- ordered Hf₀.₂₅Ti₀.₇₅O₂ (Cmmm, orthorhombic), uniaxially strained by -1% along [100]: PBE lattice constant a 6.556 Å, lattice constant b 6.660 Å, lattice constant c 6.101 Å, density 5.612 g/cm³, mean distance to the nearest neighbour 1.976 Å, shortest distance from Ti to its first shell of neighbours 1.950 Å